## half-Heusler TiPtGe [F-43m], Te substituting for Ge, 25% Te
TASK results
net spin moment of the cell: 2 μB
largest spin moment on one atom: 0.571 μB

## MgNaAsO₄ [I-4, tetragonal], Si replacing As, 1-in-5 replacement
GGA-PBEsol results
net spin moment of the cell: 1 μB
largest spin moment on one atom: 0.199 μB